Calculated properties

At the PW91 level, the (0001) surface plane of RuIr2 (P-3m1) (13.4 Å film) (remark: doubtful: it includes the strain energy of another functional's geometry) shows a surface energy of 1.99 J/m².

According to DFT-PBE, the (100) surface plane of CoPtNi (P4/nmm) (5.3 Å film) (remark: doubtful: it includes the strain energy of another functional's geometry) has a surface energy of 1.95 J/m².

At the DFT-PBE level, the (11-20) surface of CoCu (P-6m2) (5.0 Å film) shows a surface energy of 1.92 J/m².

According to DFT-PBEsol, the (100) surface plane of Ga6P3Sb2As (C2) (18.4 Å film) (remark: doubtful: it includes the strain energy of another functional's geometry) has a surface energy of 0.65 J/m².